First-principles data

With PBE0-D3(BJ)/SMD//B3LYP-D4, we obtain for the aqueous cleavage of the Sn-O bond of Sn(OH)3-OGa(OH)2(H2O) (a cluster model of an oxide of In, Ga, Zn or Sn, such as IGZO or ITO) by H2O2 (keeping its O-O bond) (extra explicit waters: 3, etchant: 1 M, path: new group binds to the metal first) (remark: this method missed its lab check; includes the metal's uptake of water; the metal may hold too few waters; forms with a further bridge, which can be much lower, were left out) a Gibbs free energy of the reactant complex relative to the separated reactants at 25 °C of -53.8 kJ/mol, a relative Gibbs energy of TS1 (Sn-O formation, 25 °C, separated reactants taken as zero) of -7.4 kJ/mol, a Gibbs free energy of the first intermediate (bond intact, new non-water ligand on the metal) relative to the separated reactants at 25 °C of -16.5 kJ/mol, a ΔG(separated reactants → TS2) at 25 °C with 2 H transfers in TS2 of -15.9 kJ/mol, a G_rel of intermediate 2 after coordination of a new non-water ligand to the metal and before bond cleavage (25 °C, reference: separated reactants) of -56.8 kJ/mol and a free energy at 25 °C of the third activated complex (2 hydrogen transfers) with the separated reactants taken as zero of -12.6 kJ/mol.
Calculations on the aqueous cleavage of the Si-Si bond of Si(SiH3)(PH2)(OH)-SiH3 (a cluster model of silicon with phosphorus) by water (3 further explicit waters, in pure water, associative path) with ωB97M-V/SMD//B3LYP-D4 (remark: this method missed its lab check) yield a Gibbs free energy of the reactant complex relative to the separated reactants at 25 °C of 16.2 kJ/mol, a G(adduct intermediate) − G(separated reactants) at 25 °C of 99.2 kJ/mol, a free energy of the second transition state (Si–Si bond breaking, 2 hydrogen transfers) with respect to the isolated reactants at 25 °C of 108.9 kJ/mol and a Gibbs free energy of the product complex relative to the separated reactants at 25 °C of -79.2 kJ/mol.